Calculated properties

According to DFT-r2SCAN, C diffusion along the Σ3(111)[11̄0] symmetric tilt GB in fcc Rh (remark: this method missed its lab check) has an energy barrier for interstitial carbon migration parallel to [11̄0] of 1.38 eV and an energy barrier for interstitial carbon migration parallel to [112̄] of 1.38 eV.
At the RPBE level, C diffusion along the bcc W Σ3[11̄0](112) STGB (remark: the same calculation in r2SCAN missed its lab check) shows an energy barrier for interstitial carbon migration parallel to [11̄0] of 2.32 eV and an energy barrier for interstitial carbon migration parallel to [111̄] of 2.54 eV.